Simulation summary

1. InAlSb2 (P-4m2): revPBE average volume per atom 33.6 Å^3/atom
2. Cs3Cl2Br (P-6m2, hexagonal): PBE+D3(BJ) average volume per atom 43.6 Å^3/atom